crystal; space group; case; functional; remark; result
Pd_5 on single-layer MoSe2; -; lowest-energy geometry found, no chemical reaction with the support; rev-vdW-DF2; the same calculation in r2SCAN+rVV10 missed its lab check; "cluster binding energy per atom vs. separated adatoms on the surface (positive = bound) 0.32 eV; reaction energy for cluster(N) → cluster(N−1) + isolated adatom, all adsorbed 0.53 eV; excess energy per atom relative to the bulk metal 1.54 eV; E_b/n relative to isolated gas-phase atoms (positive = bound) 2.49 eV; dissociation energy into adsorbed 3-atom and 2-atom clusters 0.96 eV"
4H-SiC; -; germanium dopant on a silicon site adjacent to a germanium dopant on a silicon site, 4H polytype, charge 0, on the Si site with 4 C at 1.89 to 1.90 Å, atom: Ge with 4 C at 1.95 to 1.97 Å, part of the defect; PBEsol ΔSCF on r2SCAN geometries; such values missed their lab check; Ge 2p core-level binding energy shift relative to substitutional Ge on the Si site in charge state 0 -0.03 eV
monoclinic HfO2; P21/c; carbon dopant on an oxygen site adjacent to a lanthanum dopant on a hafnium site, 4-coordinate O site, mean O–Hf bond length 2.20 Å, spin-only moments 0 μB (charge -1) and 1 μB (charge -2), charge -2 in a higher-lying local minimum; r2SCAN + one-dimensional multiphonon theory with HSE06 coupling; "a lower electronic state was found; such values missed their lab check badly, and real capture can be far faster"; direct multiphonon-emission cross section for conduction-band electron capture at 300 K, q = -1 8.2e-19 cm²
hydroxylated anatase TiO2(001) surface (4.7 terminal OH/nm²); -; "surface Ti atom (bonded to 5 O, and to O of the adsorbate; 1.6 Å below the adsorbate-free surface's top heavy atom) beside the adsorbed product of the step OH* + HCOOH → O2CH* + H2O, surface coverage 0.78 nm⁻²"; HSE06 ΔSCF on r2SCAN+rVV10 geometries; "the real surface's full reconstruction is left out; its calibration, in a metal, may not carry over; the product may have lower forms; less sure for a transition metal in a compound"; Ti 2p3/2 BE (vs. E_vac of the adsorbate-free surface, one-point calibration to experiment) 463.96 eV
oxygen vacancy in 3:1:2 amorphous In-Hf-Zn oxide (In:Hf:Zn cation ratio); -; -; r²SCAN; "a learned potential made the glass; not checked against measurements"; standard deviation across sites of the minimum activation energy for a single vacancy jump, in the +2 charge state 0.25 eV
wurtzite GaN; P63mc; aluminum dopant on a gallium site adjacent to a silicon dopant on a gallium site, charge +1, Cs symmetry, local vibrational mode: the 4th highest of 9 found about its light atoms, mainly a stretch of N-Si; r²SCAN; "further local modes may be missing; may lie within the host's longitudinal optical band"; Δω_harm (²⁸Si→³⁰Si at defect Si) -3.4 cm^-1
Co; Fm-3m; Ti-N pair (Ti on Co's site and interstitial N), 108-site supercell, 3.08 Å apart, sharing 3 host neighbours, N beside 6 Co; r²SCAN; -; "atomic magnetic moment of titanium 0.72 Bohr magnetons; atomic magnetic moment of nitrogen 0.02 Bohr magnetons"
ordered GeSe0.25S0.75; P-1; interstitial tantalum atom, chemically ordered alloy; r2SCAN+rVV10; this charge state isn't settled; "closest tantalum–sulfur distance, charge state -1 2.50 Å; closest tantalum–sulfur distance, charge state -2 2.50 Å"
TiSi2; Cmcm; Rh in solid solution, element-rich limits at μ_i = μ_i(pure element) or where a vacancy formation energy reaches zero, other compounds neglected; PBEsol on r2SCAN geometries; the same calculation in r2SCAN missed its lab check; "activation energy for Ti-vacancy-mediated diffusion at equilibrium under Ti-rich conditions, referenced to the most stable site 10.66 eV; Q (V_Si mechanism, equilibrium, Ti-rich, from the most stable site) 1.47 eV; Q (V_Ti mechanism, equilibrium, Si-rich, from the most stable site) 5.62 eV; activation energy for Si-vacancy-mediated diffusion at equilibrium under Si-rich conditions, referenced to the most stable site 2.48 eV"
α-cristobalite SiO2(101) surface with 4.9 single silanol groups per nm²; -; "C atom (in C4H12NO3Si; bonded to N and 3 C) of the adsorbed product of the step O-SiH2(NHtBu)* + O3 → O-SiH(NHtBu)(OOOH)* (earlier: SiH2(NHtBu)2 binds at O-H and loses NHtBu as tBuNH2), surface coverage 0.61 nm⁻²"; HSE06 ΔSCF on r2SCAN+rVV10 geometries; "not checked against measurements; the product may have lower forms"; core-level C 1s binding-energy shift (relative to C bonded to N and 3 C in gaseous SiH2(NHtBu)2) 0.24 eV
La2O3(0001) (hexagonal phase, clean surface); -; C atom (bonded to H, O and 2 C) of intact adsorbed iPrOH, surface coverage 0.83 nm⁻²; r2SCAN ΔSCF on r2SCAN+rVV10 geometries; not checked against measurements; initial-state part of the C 1s shift (relative to C bonded to H, O and 2 C in gaseous iPrOH) 0.12 eV
zinc-blende GaAs; F-43m; C on As's site next to Se on As's site, charge 0, Cs symmetry, local vibrational mode: the 3rd highest of 3, mainly a stretch of Ga-C; RPBE at r2SCAN's lattice; -; harmonic vibrational frequency (64-site supercell, single k-point) 543 cm^-1
AlF3; -; recoiling F atom, α-AlF3 structure, bonded to 2 Al, 176-atom cell at 0 K, kicked about 3° off [10-10], 49° from pointing at a bonded neighbour, on a line that passes 0.3 Å from the F atom 5.0 Å ahead, one trajectory after a recoil of 29.7 eV; RPBE on r2SCAN geometries; not checked against measurements; excess potential energy ΔE_pot over the pristine lattice at the trajectory's highest-energy snapshot 22.26 eV
uncovered Rh(111) surface; -; reaction CCTBA → CO* + C11H10Co2O5* (dissociative adsorption), periodic surface cell, 0.99 nm²; transition-state theory on r2SCAN+rVV10; "this method missed its lab check on barriers; r2SCAN+rVV10's magnetism here may be an artefact"; "common logarithm of the rate constant in s⁻¹ for the adsorbed reactant to cross the barrier at 100 °C 11.8; common logarithm of the rate constant in s⁻¹ for the adsorbed reactant to cross the barrier at 200 °C 12.1"
a-In–Ga–Zn–O with cation ratio In:Ga:Zn = 2:3:1; -; "Ga atom (with a share of the trapped electrons; neighbours O at 1.88, 1.90 and 2.02 Å; nearest metal Ga at 2.44 Å; 1.7 Å from the defect) at an O vacancy (charge 0; the missing O was bonded to 2 Ga and 1 Zn; nearest metals Ga at 1.6 Å, Ga at 1.7 Å, Zn at 2.7 Å, Ga at 3.4 Å and Zn at 3.5 Å)"; r2SCAN ΔSCF; "not checked against measurements; a learned potential made the glass"; Ga 2p XPS binding energy shift vs. the mean over Ga atoms in the defect-free film 0.07 eV
Ge(GeH3)2(OH)-GeH3 as a germanium cluster model, Ge-Ge bond oxidized by H2O2(aq) with NH3(aq); -; nonconcerted oxidation, 3 additional explicit H₂O, 1 M preformed etchant complex; PBE0-D3(BJ)/SMD//B3LYP-D4; "this method missed its lab check; ωB97M-V's barriers for Ge and SiGe are far above those from measured etch rates"; "Gibbs free energy barrier at 25 °C (largest rise from the reactants or any preceding minimum) 95.0 kJ/mol; decadic logarithm of the Eyring–Polanyi rate per bond in s⁻¹ at 25 °C with the pre-formed etchant complex at 1 mol dm⁻³ -3.8"